DFT results

[transition-state theory on HSE06-D3(BJ)//r2SCAN+rVV10] H-terminated Si(001)-(2×1) with nonrebonded SB steps, reaction SiHCl(g) + H* → SiH2Cl* (insertion in a surface bond) at a surface Si atom at a step's edge, 4.73 nm² cell (remark: not checked against measurements): log10 of the rate of crossing the barrier in s⁻¹ (from the gas at 1 Torr, per free site, 1000 °C) = 4.2, log10 of the rate constant of crossing the barrier in s⁻¹ (from the adsorbed state, 400 °C) = 11.3, log10 of the rate constant of crossing the barrier in s⁻¹ (from the adsorbed state, 600 °C) = 11.6, log10 of the rate constant of crossing the barrier in s⁻¹ (from the adsorbed state, 800 °C) = 11.8, log10 of the rate constant of crossing the barrier in s⁻¹ (from the adsorbed state, 1000 °C) = 11.9
[r2SCAN+rVV10] glassy SiO₂, reaction Si-O + HBr → Si-Br + H-O of one molecule with one Si-O bond, at one 1.61 Å bond picked as typical, with the attacked Si bonded to 4 O, and the leaving O to 2 Si at an angle of 158° to the bond (remark: this method missed its lab check on reaction energies; a learned potential made the glass): free energy of reaction (each gas at 1 bar, 25 °C) = 1.85 eV, free energy of reaction (each gas at 1 bar, 400 °C) = 2.43 eV, free energy of reaction (each gas at 1 bar, 900 °C) = 3.16 eV
[r2SCAN meta-GGA] indium phosphide (space group F-43m, no. 216), in shear on (001) along [110], other stresses relaxed: volume change (at 1.4% shear strain) = 0.0 %, volume change (at 3.5% shear strain) = 0.0 %, volume change (at 7% shear strain) = -0.1 %, volume change (at 10.5% shear strain) = -0.2 %, volume change (at 14% shear strain) = -0.3 %, volume change (at 17.5% shear strain) = -0.4 %
[rev-vdW-DF2] Ir monomer on bare AlN(10-10), unreacted with the surface (remark: the same calculation in r2SCAN+rVV10 missed its lab check): binding energy against the free atom (positive if bound) = 4.04 eV
[ωB97M-V/SMD//B3LYP-D4 with 12 explicit outer waters plus a DLPNO-CCSD(T) correction found without them] aqueous complexation of [Ga(H₂O)₆]³⁺ with the dianion C₄H₅NO₄²⁻ yielding [Ga(C₄H₅NO₄)(H₂O)₃]⁺ plus 3 H₂O, ligand, in any protonation state: iminodiacetate (remark: the same calculation in ωB97M-V/SMD missed its lab check; the method's mean absolute error on like measurements is 2.3 log units; a structure keeps a stray imaginary mode): log10 of the binding constant at 25 °C = 21.9
[r2SCAN+rVV10 on rescaled rev-vdW-DF2 geometries] subsurface H migration toward the (100) surface of Ir, 1.7 H atoms/nm², from its most stable site 2.15 to 4.3 Å deep to that up to 2.15 Å deep (remark: the real surface reconstructs, unlike this one): overall barrier (without zero-point energy) = 0.43 eV
[r2SCAN+rVV10] wurtzite AlN alloyed with B and Lu at 8.33% and 8.33% of the cation sites, respectively, stress-free, one quasi-random Al40B4Lu4N48 cell: mean Born effective charge of Al (perpendicular to c) = 2.57 e, mean Born effective charge of Al (along c) = 2.74 e, mean Born effective charge of B (perpendicular to c) = 2.40 e, mean Born effective charge of B (along c) = 2.41 e, mean Born effective charge of Lu (perpendicular to c) = 2.87 e, mean Born effective charge of Lu (along c) = 2.98 e
[scalar-relativistic MP2] two-atom system of uncharged Ar and Sc in free space, lowest electronic state found, classical scattering by the repulsive part of the potential, by centre-of-mass energy (remark: not checked against measurements): momentum-transfer cross section (at 100 eV) = 3.59 Å², momentum-transfer cross section (at 300 eV) = 2.00 Å², momentum-transfer cross section (at 1000 eV) = 0.939 Å², momentum-transfer cross section (at 3000 eV) = 0.413 Å²
[HSE06 on r2SCAN geometries] amorphous InGaZnO₄ cooled from the melt at 3 K/ps, O atom (bonded to 2 In and 2 Zn; 2.76 Å from the defect) at an O vacancy holding one H (charge +1; as H on metal; the missing O was bonded to 2 In, 1 Ga and 1 Zn; nearest metals In at 2.1 Å, Zn at 2.2 Å, Ga at 2.2 Å, In at 2.8 Å and Ga at 3.3 Å) (remark: such values missed their lab check; a learned potential made the glass; includes a lasting rearrangement of the glass): quadrupole coupling C_Q of ¹⁷O = 3.93 MHz
[r2SCAN+rVV10//rev-vdW-DF2] surface reaction SiI₂CH₃(a) → SiICH₃(a) + I(a) on the Si termination of TiSi(210) (unit cell axes b < c < a) (remark: not checked against measurements): reaction energy (each species adsorbed separately) = 0.02 eV
[DD-RSH-CAM + a hydrogenic model with r2SCAN's band mass] monoclinic As2Se3 (space group P21/c), interstitial N (remark: a lower state may be missing; this method missed its lab check): transition level above valence band (0/-1) = 0.08 eV, transition level below conduction band (0/-1) = 2.11 eV
[r2SCAN meta-GGA] a-InGaZnO (In:Ga:Zn = 10:1:1), In atom (bonded to 5 O; 3.81 Å from the defect) at an O vacancy holding one H (charge +1; as H on metal; the missing O was bonded to 3 In; nearest metals In at 2.1 Å, In at 2.2 Å, In at 2.3 Å, In at 3.5 Å and In at 3.8 Å) (remark: such values missed their lab check, which had only other elements; a learned potential made the glass): quadrupole coupling C_Q of ¹¹⁵In = 209 MHz, field-gradient asymmetry η = 0.85
[HSE06 on r2SCAN+rVV10 geometries] wurtzite GaN with Lu on 8.33% of the cation sites, (0001) film at 0% biaxial strain, one quasi-random Ga44Lu4N48 cell, lowest unconstrained path found for polarization reversal in 48 formula units: calculated band gap (at the transition state) = 3.06 eV
[r2SCAN ΔSCF] gallium arsenide, vacancy-Si pair (V_Ga–Si_As), charge -2, atom: As with 3 Ga at 2.42 to 2.45 Å, 2.2 Å from the defect (remark: such values missed their lab check; one k-point can split like atoms by about 0.3 eV): core-level As 3d binding-energy shift (relative to the perfect crystal) = -1.09 eV, initial-state part of the As 3d shift (relative to the perfect crystal) = -1.03 eV, final-state (screening) part of the As 3d shift (relative to the perfect crystal) = -0.06 eV
[DFT (PBEsol)] Al₀.₇₅Sc₀.₂₅N (wurtzite), Ga content 16.7% of cation sites, (0001) film at +3% biaxial strain, one quasi-random Al28Sc12Ga8N48 cell, single domain (remark: not checked against measurements): elastic constant C11 = 276 GPa, elastic constant C12 = 119 GPa, elastic constant C13 = 118 GPa, elastic constant C33 = 170 GPa, elastic constant C44 = 109 GPa
[CCSD(T)//ωB97X-D3(BJ)] gas-phase dissociative electron attachment e⁻ + ZnH(NEtMe) → ZnH⁻ + NEtMe (remark: not checked against measurements): thermochemical threshold energy at 0 K = 2.41 eV
[r2SCAN meta-GGA] C54-titanium disilicide, substitutional Hf on the Ti site (remark: not checked against measurements): lowest principal value of the elastic dipole (positive if it expands the crystal) = 5.0 eV, middle principal value of the elastic dipole (positive if it expands the crystal) = 6.5 eV, highest principal value of the elastic dipole (positive if it expands the crystal) = 6.8 eV
[harmonic transition-state theory on RPBE//rev-vdW-DF2] reaction Ta((CH3)3CN)* → Ta* + (CH3)3CN* on N-terminated ε-TaN(10-11) (remark: no saddle, and the path may rise further): log10 of the forward rate constant in s⁻¹ (200 °C) = 1.9, log10 of the forward rate constant in s⁻¹ (300 °C) = 3.8, log10 of the forward rate constant in s⁻¹ (400 °C) = 5.2, log10 of the backward rate constant in s⁻¹ (300 °C, per site at unit coverages) = 6.4
[HSE06 on r2SCAN geometries] silicon carbide (space group P6₃mc, no. 186), vacancy on the Si sublattice at the C core of the 90° Shockley partial in the basal plane, 4H polytype, Burgers vector 1/3⟨1-100⟩, line along ⟨11-20⟩, glide plane (0001), core structure: glide set, with the double-period reconstruction, one defect per 12.3 Å of line (remark: not checked against measurements; a neighbour fills the vacancy at the core or in the bulk): most stable charge state (at the core, Fermi level at mid-gap) = 0.00 e, most stable charge state (in the bulk, Fermi level at mid-gap) = 1 e, transition level above the bulk valence band (+2/+1, at the core) = 1.27 eV, transition level above the bulk valence band (+1/0, at the core) = 1.49 eV, transition level above the bulk valence band (0/-1, at the core) = 1.98 eV, transition level above the bulk valence band (-1/-2, at the core) = 2.47 eV
[r2SCAN+rVV10] polar orthorhombic (Pca21) Hf0.5Zr0.5O2 with Si on 6.25% of the cation sites, (001) film at -3% biaxial strain, one quasi-random Hf15Zr15Si2O64 cell, uniform polarization reversal with oxygen crossing the cation planes, through Pbcm: mean travel of the anions relative to the cations = 0.742 Å, effective charge of an anion over its travel = -1.99 e
[ωB97M-V//r2SCAN+rVV10] bare β-Si₃N₄(0001), reaction HfCl3* → HfCl2* + Cl* (further dissociation; following HfCl4 → HfCl3* + Cl*; the grafted Hf is bonded to three N of the surface), 1.50 nm² cell (remark: not checked against measurements): reaction energy = 0.45 eV
[r2SCAN meta-GGA] amorphous Ga2O3, O atom (bonded to 3 Ga; 3.11 Å from the defect) at interstitial H (charge -1; as a hydroxyl; nearest metals Ga at 2.4 Å, Ga at 2.4 Å, Ga at 2.8 Å, Ga at 3.0 Å and Ga at 3.3 Å) (remark: not checked against measurements; a learned potential made the glass; metals trap two of the electrons, and in HSE06 such forms are almost never as stable as charge +1; includes a lasting rearrangement of the glass; without the cell's charged background, about 0.2 eV higher per unit of positive charge; with the core hole its sign may differ): initial-state O 1s binding-energy shift (relative to its element's mean in the defect-free film) = -0.24 eV, initial-state O 1s binding-energy shift (relative to the same atom without the defect) = 0.03 eV
[r2SCAN meta-GGA] WSi2 (space group I4/mmm), Cu on W's site (remark: not checked against measurements): formation energy relative to that of Cu's most stable site (extreme W-rich limit, where a native defect costs no energy) = 5.89 eV, formation energy relative to that of Cu's most stable site (extreme Si-rich limit, where a native defect costs no energy) = 0.00 eV, formation energy relative to that of Cu's most stable site (chemical potentials midway between their two extremes) = 1.76 eV
[LAK on r2SCAN geometries] a-InGaZnO (In:Ga:Zn = 1:1:2), O atom (bonded to 1 In and 2 Zn; to 1 In and 3 Zn without the defect; 3.20 Å from the defect) at interstitial H (charge -1; as a hydroxyl; nearest metals Zn at 2.4 Å, Zn at 2.5 Å, Zn at 2.6 Å, In at 2.8 Å and Zn at 3.1 Å) (remark: such values missed their lab check; a learned potential made the glass; it may ionize in a larger cell; metals trap two of the electrons, and in HSE06 such forms are almost never as stable as charge +1): quadrupole coupling C_Q of ¹⁷O = 4.19 MHz
[CCSD(T)//ωB97X-D3(BJ)] the gas-phase dissociative ionization e⁻ + NiPr2 → NiPr + iPr⁺ + 2 e⁻, parent molecule: diisopropylaminyl radical (remark: not checked against measurements): thermochemical threshold energy at 0 K = 10.53 eV
[scalar-relativistic MP2] two-atom system of uncharged Ne and Mg in free space, lowest electronic state found, relative to the separate atoms (remark: not checked against measurements): interaction energy (0.1 Å apart) = 9082.5 eV, interaction energy (0.125 Å apart) = 6379.1 eV, interaction energy (0.15 Å apart) = 4719.9 eV, interaction energy (0.2 Å apart) = 2853.0 eV, interaction energy (0.25 Å apart) = 1842.3 eV, interaction energy (0.3 Å apart) = 1227.4 eV
[r2SCAN meta-GGA] ceria (space group Fm-3m, no. 225), fluorite-type structure, in tension along [111], other stresses relaxed: lowest phonon frequency (over a small supercell's wavevectors without the translations, negative if imaginary, at 12.5% tensile strain) = -0.49 THz
[B3LYP-D4/C-PCM with no outer waters] aqueous [Si(C2H4NO2)2(OH)4]²⁻, octahedral, singlet, ligand bound by 2 amine N; ligand, in any protonation state: glycinate: shortest bond length from Si to the ligand's amine N = 2.011 Å, longest bond length from Si to the ligand's amine N = 2.066 Å, shortest bond length from Si to hydroxide = 1.740 Å, longest bond length from Si to hydroxide = 1.759 Å
[transition-state theory on r2SCAN-D4//PBE0-D3(BJ)] gas-phase reaction Al(OtBu)3 + NH3 → Al(NH2)(OtBu)2 + tBuOH (remark: not checked against measurements; the saddle lies below the separated products; the reactants first form a complex; the barrier from the reactants' complex may be much higher): log10 of the rate per molecule in s⁻¹ under 100 Pa of the co-reactant (200 °C) = 3.8, log10 of the rate per molecule in s⁻¹ under 100 Pa of the co-reactant (300 °C) = 4.9, log10 of the rate per molecule in s⁻¹ under 100 Pa of the co-reactant (400 °C) = 5.6
[r2SCAN meta-GGA] a-InGaZnO (In:Ga:Zn = 1:3:6), Ga atom (bonded to 4 O at 1.81 to 1.93 Å), defect-free, quenched sample 3 (remark: such values missed their lab check; a learned potential made the glass): quadrupole coupling C_Q of ⁷¹Ga = 23.1 MHz, field-gradient asymmetry η = 0.63
[HSEsol] monoclinic zirconia, substitutional Pb on the Zr site, in its lowest form at each charge (remark: not checked against measurements): transition level above valence band (+1/0) = 0.27 eV, pressure coefficient of the transition level's height above the valence band (+1/0) = -3 meV/GPa, pressure coefficient of the transition level's depth below the conduction band (+1/0) = 10 meV/GPa
[RPBE] Rh self-diffusion along the coincidence interface of Rh(111) with TiN(001), matched at 16:11 surface cells, rotated by 4.3°, TiN strained by 2.4% and -0.8% (remark: the same calculation in r2SCAN missed its lab check; an idealized interface): activation energy including any defect formation (along [-101]) = 1.90 eV, activation energy including any defect formation (along [1-21]) = 1.90 eV, activation energy in the easiest direction minus the bulk's = -1.54 eV